Simulation summary

[PET-OMat-S (machine-learned potential)] ordered Cd0.75Mg0.25S0.5Se0.5 (P3m1, no. 156) (remark: without LO-TO splitting): highest-frequency Γ mode without LO–TO splitting = 295 1/cm
[HSE06+D3(BJ)] YLu2F3Br6 (C2/m, no. 12), -0.5% uniaxial strain along [001] (remark: without LO-TO splitting): highest-frequency Γ mode without LO–TO splitting = 524 1/cm
[r²SCAN] Mg3GeO (Pm-3m, no. 221) (remark: without LO-TO splitting): highest-frequency Γ mode without LO–TO splitting = 432 1/cm
[r²SCAN] K2MgH3F (Immm), +2% biaxial strain in the (001) plane, other dimensions held (remark: without LO-TO splitting): highest-frequency Γ mode without LO–TO splitting = 1129 1/cm
[MACE-MPA-0+D3(BJ) (machine-learned potential)] BeZn5SSe5 (Pm, no. 6) (remark: without LO-TO splitting): highest-frequency Γ mode without LO–TO splitting = 484 1/cm
[PET-MAD-S 1.6 (machine-learned potential)] CsAgPo (P4/nmm), +3% biaxial strain in the (001) plane, other dimensions held (remark: without LO-TO splitting): highest-frequency Γ mode without LO–TO splitting = 80 1/cm
[SevenNet-0 (machine-learned potential)] V2WRu (Fm-3m, no. 225), at 3 GPa (remark: without LO-TO splitting): highest-frequency Γ mode without LO–TO splitting = 174 1/cm
[GGA-PBEsol] ordered Cd0.75Zn0.25S0.5Te0.5 (P3m1, no. 156), at 6 GPa (remark: without LO-TO splitting): highest-frequency Γ mode without LO–TO splitting = 341 1/cm